- LaMnOTe2 (C2/m), I substituting for Te (3-fold site), 1 in 12: mBEEF (remark: not the ground state; doubtful: the average over energy may be far from the value at the Fermi level itself, and can even change the other way) spin polarisation near the Fermi level 67.43 %
- CaRuFeSi2 (I-4m2), neutral Ru vacancy, 25-atom cell: r2SCAN spin polarisation near the Fermi level -30.31 %, net spin magnetic moment per cell 8.67 μ_B, largest on-site spin moment 2.219 μ_B
- RhCo, slab model of the (110) surface, parent-cubic {100} orientation, thickness of about 9 Å, with replacement of the outermost cobalt by nickel: r2SCAN spin polarisation near the Fermi level -60.96 %, largest on-site spin moment 2.179 μ_B
- full-Heusler FeCo2Ge, silver atom occupying an iron lattice site, 1 in every 8 substituted: r2SCAN (remark: doubtful) spin polarisation near the Fermi level 21.67 %
- tetragonal CaCoMnGe2 (100) surface (#119), 5.9 Å thick film: r2SCAN (remark: doubtful) spin polarisation near the Fermi level -18.25 %
- GdCd3 (P63/mmc), (10-10) surface, 11.4 Å film: r2SCAN spin polarisation near the Fermi level 4.94 %, largest on-site spin moment 7.026 μ_B
- Ru7Co (P-6m2), Fe substituting for Ru (site 4 of 4), 3.57% Fe: PBEsol spin polarisation near the Fermi level -1.08 %, largest on-site spin moment 1.532 μ_B
- monoclinic ordered Hf0.5Ti0.5NbO4 (#5): vdW-DF-C09 (remark: doubtful) spin polarisation near the Fermi level 44.66 %
- tetragonal TaVPd6 (#123): HSE06 (remark: doubtful: the average over energy may be far from the value at the Fermi level itself, and can even change the other way) spin polarisation near the Fermi level 55.80 %
- Heusler-type Mn3Si, neutral silicon-site vacancy, supercell of 32 atoms: r2SCAN spin polarisation near the Fermi level 25.02 %, net spin magnetic moment per cell 50.79 μ_B, largest on-site spin moment 2.915 μ_B
- rhombohedral MnFeBr4 (#166), neutral hydrogen interstitial, supercell of 24 atoms: r2SCAN spin polarisation near the Fermi level -100 %, net spin magnetic moment per cell 35 μ_B, largest on-site spin moment 4.595 μ_B
- Co, slab model of the (0001) surface, thickness ≈ 15 Å, Cu substituted for the outermost Co: HSE06 (remark: doubtful) spin polarisation near the Fermi level -8.14 %
- tetragonal Cr3Rh4 (100) surface (#139), 6.6 Å thick film: r2SCAN (remark: doubtful) spin polarisation near the Fermi level 6.79 %, largest on-site spin moment 3.101 μ_B
- rhombohedral RhCoPt2 (#166): HSEsol (remark: doubtful: the cells may be in different spin or electronic states, so their differences needn't come from the stated change) spin polarisation near the Fermi level -12.46 %
- cubic PuGe3 (111) surface (#221), 4.8 Å thick film: PBEsol+D3(BJ) (remark: not the ground state) spin polarisation near the Fermi level 75.39 %, largest on-site spin moment 4.981 μ_B
- tetragonal MgVPd14 (#123): MS0 (remark: doubtful: the result may have an error that comes from the set-up or the analysis) spin polarisation near the Fermi level -18.32 %
- hexagonal FePt3 (#194): HISS (remark: doubtful) spin polarisation near the Fermi level -30.28 %
- trigonal NbSnS2Se2 (#164), vanadium atom occupying a tin lattice site, 1 in every 4 substituted: HSE06 (remark: doubtful) spin polarisation near the Fermi level 33.65 %, net spin magnetic moment per cell 4.287 μ_B
- cubic MnNiSn (110) surface (#216), 6.1 Å thick film: r2SCAN+rVV10 (remark: doubtful) spin polarisation near the Fermi level -5.54 %
- tetragonal Sc4AgCu (#123), gold atom occupying a copper lattice site, 1 in every 4 substituted: r2SCAN spin polarisation near the Fermi level 15.85 %, largest on-site spin moment 0.561 μ_B
- hexagonal CeZn5 (#191): r2SCAN (remark: doubtful) spin polarisation near the Fermi level 53.15 %
- Co2Ni, slab model of the (001) surface, parent-cubic {100} orientation, thickness of about 10 Å, with replacement of the outermost cobalt by iron: HSEsol (remark: doubtful) spin polarisation near the Fermi level -19.14 %
- cubic Ni (#225), substitutional tungsten dopant, 1 in every 27 substituted: BEEF-vdW spin polarisation near the Fermi level -54.01 %, largest on-site spin moment 0.623 μ_B
- orthorhombic Nb2WReSe8 (#25), tellurium atom occupying a selenium lattice site (site 3 of 4), 1 in every 16 substituted: r2SCAN+D3(BJ) spin polarisation near the Fermi level -20.53 %
- tetragonal Hf5MnRh4 (110) surface (#123), 9.0 Å thick film: PBEsol spin polarisation near the Fermi level -26.07 %, largest on-site spin moment 1.945 μ_B
- trigonal Ti2Co4Al3 (#164), silicon atom occupying an aluminum lattice site (14-fold site), 1 in every 12 substituted: PBEsol (remark: doubtful: the average over energy may be far from the value at the Fermi level itself, and can even change the other way) spin polarisation near the Fermi level 11.80 %
- Heusler Co2FeSi, magnesium atom occupying a silicon lattice site, 1 in every 8 substituted: BEEF-vdW (remark: doubtful) spin polarisation near the Fermi level -58.70 %
- Mn3Ni2 (P4/mmm), (110) surface, 7.8 Å film: r2SCAN+rVV10 (remark: doubtful) spin polarisation near the Fermi level -39.52 %
- C15 YbCo2, neutral cobalt-site vacancy, supercell of 24 atoms: PBEsol spin polarisation near the Fermi level -54.88 %, largest on-site spin moment 1.350 μ_B
- trigonal Ag2Cr2TiSe6 (10-10) surface (#162), 10.8 Å thick film: PBEsol (remark: doubtful: differences from other cells or methods may come from unequal k-meshes, smearings or other settings) spin polarisation near the Fermi level 97.68 %
- tetragonal Y2TiNbSi2 (#115), neutral antisite titanium on the niobium sublattice, supercell of 24 atoms: r2SCAN (remark: doubtful: the cells may be in different spin or electronic states, so their differences needn't come from the stated change) spin polarisation near the Fermi level 17.89 %, net spin magnetic moment per cell 4.963 μ_B
- CaLa2CrO6 (R-3), F substituting for O, 1 in 18: r2SCAN spin polarisation near the Fermi level 100 %, net spin magnetic moment per cell 7 μ_B, largest on-site spin moment 2.170 μ_B